DFT results

Ni4AgAuSn8 (C2/m) was studied in MACE-MPA-0 (machine-learned potential), where its formation energy equals -0.19 eV per atom.